Simulation summary

- BaSr2Mg6N6 (space group P-31m): TPSS (remark: doubtful: it includes the strain energy of another functional's geometry) ΔE_mix vs. P-3m1 SrMg2N2 and P-3m1 BaMg2N2 10.20 meV per atom